Computed values

Compound  Space group  System  Theory  Remark  Result
MAX-phase Ti₂GaN  -  (202̄1) surface plane  r2SCAN meta-GGA  -  γ_surf 1.90 J m-2
anticotunnite caesium selenide  -  -  r2SCAN meta-GGA  -  calculated EP at the smallest direct gap 0.00 eV
monoclinic Tm₄B₆O₁₅  C2/c, No. 15  -  DD-r2SCANH  4f levels left out  DD-r2SCANH minimum direct gap minus fundamental gap 0.11 eV
rhombohedral Na₄Cu₃FeO₈ (sodium copper iron oxide)  R3̄m, No. 166  -  r2SCAN+U  -  mean free path at which the normalized cumulative κph reaches 0.5 at 300 K in r²SCAN+U BTE calculations 29.0 nm; four-phonon contribution to the total scattering rate of heat-carrying phonons at 300 K (BTE, r2SCAN+U) 5.3 %